Computed values

| formula | symmetry | system | functional | E_vac − E_VBM [eV] |
|---|---|---|---|---|
| HfSr2Te4 | #55 | (0 1 0) slab, 19.7 Å thick film | LDA | 4.40 |